Simulation summary

Crystal & Case & Theory & Remark & Result \\
\hline
near-interfacial H_i defect in an a-SiO$_{2}$/a-InGaZnO$_{4}$ stack & 3.5 Å from interface 1 in a-InGaZnO$_{4}$, bonded to 1 O for q = +1 and to 1 Ga for q = -1, E$_{F}$ at the VBM of a-InGaZnO$_{4}$, relative to H$_{2}$ molecules & HISS & one site in one model; not checked against measurements & ΔE$_{f}$, charge state +1 -3.86 eV \\
CH$_{3}$CCH$_{3}$ on Al-terminated γ-TiAl(110) & - & r2SCAN+rVV10//rev-vdW-DF2 & the same calculation in rev-vdW-DF2 missed its lab check; the slab's lower magnetic state isn't used & energy of formation from CH$_{4}$(g) and H$_{2}$(g) 2.89 eV \\
substitutional fluorine impurity (F_O) in amorphous InGaZnO$_{4}$ & at an O site originally bonded to Ga at 1.93 Å, Zn at 1.95 Å, Ga at 1.97 Å, Fermi level at the conduction band minimum, against ½F2 and ½O2 & DD-PBE0 & a learned potential made the glass; not checked against measurements; one site in one model; includes a lasting rearrangement of the glass & ΔE$_{f}$ (charge -1) -0.10 eV \\
CCHCO on Rh(211) & - & rev-vdW-DF2 & this method missed its lab check & formation energy w.r.t. CH$_{4}$(g) + H$_{2}$O(g) + H$_{2}$(g) 3.14 eV \\
interstitial O near the Si$_{4}$O$_{5}$N$_{2}$/Si(001) interface & 0.8 Å into the Si from interface 2, bonded to 2 Si at charge 0, Fermi level at the VBM of Si, against O2 molecules & HSE06 & one site in one model; not checked against measurements & ΔE$_{f}$, charge state 0 -3.90 eV \\
molecule of N$_{2}$ occupying an interstice of the amorphous Ga$_{2}$O$_{3}$ network & at the edge of a void, where it stays intact as N$_{2}$ at net charge 0, neither N attached to a metal, electron chemical potential at the CBM, N$_{2}$ gas reservoir & HISS & a learned potential made the glass; not checked against measurements; without dispersion; one site in one model & ΔE$_{f}$ (charge 0) 0.58 eV \\
interstitial O in amorphous In-Ga oxide (In:Ga = 3:1) & mean over sites, Fermi level at the conduction band minimum, against ½O2 & DD-PBE0 & a learned potential made the glass; not checked against measurements, and a related check on crystals missed & ΔE$_{f}$ (charge 0) 0.94 eV; ΔE$_{f}$ (charge -2) -0.93 eV \\
F_O in amorphous In-Ga-Zn-O (In:Ga:Zn = 1:4:1) & average over sites, Fermi energy at the conduction band bottom, with respect to ½F$_{2}$ and ½O$_{2}$ & HISS & a learned potential made the glass; not checked against measurements; some of its traps are shallow in r2SCAN, and may ionise in a larger cell & ΔE$_{f}$ (charge -1) 0.30 eV \\
SiH$_{3}$SiH$_{2}$ adsorbed on Mo(110) already carrying 8.0 O adatoms per square nanometre & surface cell area 1.12 nm² & optB88-vdW//rev-vdW-DF2 & the same calculation in rev-vdW-DF2 missed its lab check on clean surfaces; the layer rearranges into a higher form than its reference, and a lower one may exist; an adsorbate has partly split & energy of formation from SiH$_{4}$(g) and H$_{2}$(g) -1.65 eV; change in adsorbate binding energy from the clean surface (positive = weakened, negative = strengthened) 0.45 eV \\
single H2O inserted into amorphous In-Ga-Zn oxide (3:1:2 cation ratio) as an intact molecule or an OH pair & at a site beside a void where it rests at charge 0 as two hydroxyls, with O bonded to Zn at 1.97 Å, Zn at 2.04 Å, In at 2.34 Å, and O bonded to Zn at 1.95 Å, Zn at 2.16 Å, In at 2.28 Å, Fermi level at the conduction band minimum, against water vapour & DD-PBE0 & a learned potential made the glass; not checked against measurements, and a related check on crystals missed; without dispersion; one site in one model & ΔE$_{f}$ (charge 0) -0.40 eV \\
CH2NC adsorbed on Ni/Si-terminated NiSi(010) (axes b < a < c) & - & rev-vdW-DF2 & this method missed its lab check & formation energy w.r.t. CH$_{4}$(g) + NH$_{3}$(g) + H$_{2}$(g) 2.70 eV \\
isolated surface vacancy on fcc-Cu(311) & unreconstructed surface, larger 165-site supercell & RPBE & not checked against measurements & bulk-referenced formation energy 0.24 eV \\